DFT results

harmonic transition-state theory on optB88-vdW//rev-vdW-DF2 run on decomposition of adsorbed SiCl3CH2CHCH2 to adsorbed CH2CHCH2 and adsorbed SiCl3 on Ni/Si-terminated NiSi(111) (remark: the same calculation in rev-vdW-DF2 missed its lab check on barriers; only an estimate, as no saddle converged) finished: log10 of the forward rate constant in s⁻¹ (200 °C) = -8.9, log10 of the forward rate constant in s⁻¹ (300 °C) = -4.9, log10 of the forward rate constant in s⁻¹ (400 °C) = -2.1, log10 of the backward rate constant in s⁻¹ (300 °C, per site at unit coverages) = -13.3, log10 of the reaction probability per collision from the gas (300 °C) = -8.3